DFT results

- SnNi$_2$Ba$_2$ in C2/c, No. 15: DFT-r2SCAN average nearest-neighbor distance at the 10-coordinate Ni site 3.108 Å